- marcasite-type rhodium dinitride: r2SCAN D(E) averaged from about 0.4 eV below to about 0.4 eV above EF 0.460 states/eV per atom
- tetragonal AlCrRh4Ga2 [P4/mmm, tetragonal]: MS-PBEl D(E) averaged from about 0.4 eV below to about 0.4 eV above EF 0.481 states/eV per atom, maximum atom-resolved spin moment 2.968 μ_B
- trigonal Hf3TiC2Se2 [P-3m1, trigonal]: SCAN+rVV10 D(E) averaged from about 0.4 eV below to about 0.4 eV above EF 0.223 states/eV per atom
- tetragonal Ba2YFe3O8 [P4/mmm, tetragonal], -0.75% isotropic strain within the (100) plane: PBEsol D(E) averaged from about 0.4 eV below to about 0.4 eV above EF 0.407 states/eV per atom, spin polarization ratio near the Fermi energy -54.36 %, maximum atom-resolved spin moment 3.178 μ_B [observed: unstrained Ba2YFe3O8 (P4/mmm): ordered moment = 3.8 μB (for Fe, 10 K, neutron diffraction)]